We ran PBEsol on Y$_2$Fe$_3$Al (R-3m) and found that its N(E) within ~0.4 eV of E$_F$ is 0.895 states/eV per atom and its highest spin moment of any atom is 1.681 μB.
We ran r2SCAN on YPo (R-3m) and found that its N(E) within ~0.4 eV of E$_F$ is 0.673 states/eV per atom and its frequency of the highest optical mode at Γ in the computed cell is 146.6 cm^-1.